| Compound | Symmetry | Case | Method | Remark | Formation energy [eV] |
|---|---|---|---|---|---|
| ScMnAsO | P4/nmm | neutral Mn vacancy, 32-atom cell, from the pure elements | LDA | doubtful: it includes the strain energy of another functional's geometry | 0.95 |
| Pt$_{2}$S$_{3}$Se | - | neutral S-on-Se antisite in a sheet, 36-atom cell, from the pure elements | r2SCAN+D3(BJ) | - | -0.15 |
| BaAuGa | P213 | neutral Ba vacancy, 24-atom cell, from the pure elements | PET-OMat-S (machine-learned potential) | - | 2.04 |
| Ge$_{2}$SbS$_{3}$ | P-1 | neutral vacant Ge site (3-fold site), 36-atom cell, from the pure elements | r2SCAN+rVV10 | - | 0.82 |
| VW5N6 | P-6m2 | neutral W vacancy (site 3 of 3), 48-atom cell, from the pure elements | PBEsol | - | -0.69 |
| La$_{2}$BiO$_{5}$ | C2 | neutral vacant O site (site 4 of 5), 32-atom cell, from the pure elements | HSE06 | doubtful: a reported test of magnetic order or of stability may not show what is said of it | 0.68 |
| Pt$_{2}$Zn$_{3}$Sn$_{2}$ | P6$_{3}$/mmc | neutral interstitial Zn, 42-atom cell, from the pure elements | HSE06 | doubtful: it includes the strain energy of another functional's geometry | 1.16 |
| NiAgCu$_{2}$Al$_{6}$ | Cm | neutral vacant Al site (site 4 of 6), 30-atom cell, from the pure elements | HSE06 | doubtful: it includes the strain energy of another functional's geometry | 0.76 |